{"formula": "alpha-AgGaO₂", "xc": "HSEsol", "calculated smallest direct gap [eV]": 3.59, "observed": "AgGaO2 (β, cristobalite structure, Pna21): band gap = 2.18 eV"}
{"formula": "orthorhombic Cs₂CdGe₃Se₈", "sg": "No. 19", "xc": "DFT (LDA)", "calculated smallest direct gap [eV]": 1.23, "observed": "band gap = 2.49 eV (orthorhombic)"}